| Formula | Symmetry | System | Functional | Remark | Smallest-magnitude principal value of the ¹⁷O hyperfine tensor [MHz] | Intermediate-magnitude principal value of the ¹⁷O hyperfine tensor [MHz] | ¹⁷O HFC principal value A_ii (greatest in magnitude) [MHz] | A_iso^core(¹⁷O) [MHz] |
|---|---|---|---|---|---|---|---|---|
| α-aluminum(III) oxide | - | Ga_Al-H_i pair, charge 0, spin 1/2, about C3 symmetry, nucleus: O with 3 Al at 1.85 to 1.95 Å, 1 Ga at 1.93 Å and 1 H at 2.07 Å, 2.07 Å from the atom with the most spin, mean of 3 alike | HSE | this charge is never the stable one | -30.3 | -30.3 | -64.5 | 8.64 |
| monoclinic zirconium(IV) oxide | - | Os_Zr, charge -1, spin 1/2, about C1 symmetry, nucleus: O with 3 Zr at 2.14 to 2.29 Å and 1 Os at 2.21 Å, 2.21 Å from the atom with the most spin | HSE | - | -0.88 | -2.11 | -8.28 | 0.53 |
| monoclinic hafnium(IV) oxide | P2_1/c | Ta_Hf-Zr_Hf pair, charge -1, spin 1, about C1 symmetry, nucleus: O with 1 Zr at 2.15 Å, 2 Hf at 2.15 to 2.23 Å and 1 Ta at 2.20 Å, 2.2 Å from the atom with the most spin | HSE | - | -2.39 | 2.50 | 6.23 | 1.38 |
| monoclinic gallium sesquioxide | - | Ir_Ga, charge +2, spin 1, on the Ga site with 6 O at a mean 2.00 Å, about Cs symmetry, nucleus: O with 2 Ga at 1.90 to 2.03 Å and 1 Ir at 1.94 Å, 1.94 Å from the atom with the most spin, mean of 2 alike | HSE | - | 3.55 | 4.53 | -38.0 | 11.1 |
| HfZrO4 | Pc | Y on Hf's site next to interstitial H, polar orthorhombic phase, Hf and Zr in alternate (001) planes, charge +1, spin 1/2, about C1 symmetry, nucleus: O with 2 Zr at 2.06 to 2.36 Å, 1 Hf at 2.16 Å and 1 O at 2.34 Å, 2.34 Å from the atom with the most spin | HSE | - | 10.3 | 11.5 | -152 | 46.8 |
| tetragonal germanium(IV) oxide | - | Zn_Ge, charge +1, spin 3/2, about C2h symmetry, nucleus: O with 2 Ge at 1.86 Å and 1 Zn at 1.95 Å, 2.84 Å from the atom with the most spin, mean of 2 alike | HSE | - | -4.21 | -6.44 | -28.2 | 7.18 |
| low quartz (silicon(IV) oxide) | - | S_O-V_O pair, charge +1, spin 1/2, about C1 symmetry, nucleus: O with 2 Si at 1.61 to 1.62 Å, 3.19 Å from the atom with the most spin | HSE | this charge is never the stable one | -11.3 | -11.4 | -16.7 | 1.00 |
| bixbyite diindium trioxide | - | Ir_In, charge +3, spin 3/2, on the In site with 6 O at a mean 2.18 Å, about S6 symmetry, nucleus: O with 4 In at 2.09 to 2.29 Å, 4.02 Å from the atom with the most spin, mean of 6 alike | HSE | - | -0.30 | -2.15 | -4.91 | 1.83 |
| magnesium monoxide | - | Ga_Mg-Li_Mg pair, charge -1, spin 1/2, about C2v symmetry, nucleus: O with 5 Mg at 2.02 to 2.10 Å, 2.34 Å from the atom with the most spin, mean of 2 alike | HSE | this charge is never the stable one | -114 | -114 | -148 | 7.16 |
| tetragonal strontium titanium trioxide | - | Re_Ti, charge +2, spin 1/2, about C1 symmetry, nucleus: O with 1 Re at 1.96 Å, 1 Ti at 1.99 Å and 2 Sr at 2.73 to 2.80 Å, 1.96 Å from the atom with the most spin | HSE | some of the distortion may be the host's own | 7.35 | 7.75 | -20.5 | 6.42 |
| cubic Y2O3 | Ia-3 | Ca on Y's site, charge 0, spin 1/2, on the Y site with 6 O at a mean 2.28 Å, about C1 symmetry, nucleus: O with 4 Y at 2.27 to 2.35 Å, 2.82 Å from the atom with the most spin | HSE | a lower, rearranged state exists | 3.36 | 3.45 | -34.0 | 10.6 |
| zinc monoxide | - | Cu_Zn-Mg_Zn pair, charge 0, spin 1/2, about C1 symmetry, nucleus: O with 3 Zn at 1.96 to 1.97 Å and 1 Cu at 1.99 Å, 1.99 Å from the atom with the most spin | HSE | - | -0.58 | -1.51 | -17.6 | 4.09 |
| zircon (ZrSiO4) | - | N_O-P_Si pair, charge -1, spin 1/2, about C1 symmetry, nucleus: O with 1 P at 1.55 Å and 2 Zr at 2.25 to 2.27 Å, 2.27 Å from the atom with the most spin | HSE | this charge is never the stable one | 3.95 | 7.06 | 7.87 | 0.30 |